Simulation summary

We ran SCAN+rVV10 on Nb$_{2}$SiSSe (P3m1) and found that its electronic density of states near the Fermi level (within about 0.4 eV) is 0.399 states/eV per atom.